First-principles data

## ZB GaAs, B–H complex (B_Ga–H_i), charge state +1, Cs symmetry
r²SCAN results
remark: the structure may be metastable in r2SCAN
H–As bond length at the defect (64-site supercell, single k-point): 1.539 Å
average B–As bond length (4 bonds of the defect B, 64-site supercell, single k-point): 2.159 Å
total spin magnetic moment: 0 Bohr magnetons